Simulation summary

Experimentally, Cs2TiF6 (P-3m1) has a density of 4.1 g/cm³. When cesium hexafluorotitanate(IV) [P-3m1, No. 164] is calculated with r²SCAN, the E above hull is 0.0 meV per atom, the cohesive energy of the solid is 4.81 eV atom⁻¹ and the D_calc is 4.28 g/cm3.